## trigonal Co3CuIn2 (space group P3m1, No. 156)
DFT-PBEsol results
cell volume per atom: 14.2 Å³/atom